Simulation summary

[r2SCAN meta-GGA] S substituting for Ni at the Σ5 (310)[001] symmetric tilt grain boundary in NiAl with the CsCl structure, one impurity atom per 0.78 nm² (remark: not checked against measurements; the solute relaxes over 1 Å off that site): solute segregation energy to the energetically preferred site from a substitutional site in bulk NiAl (negative if bound) = -1.99 eV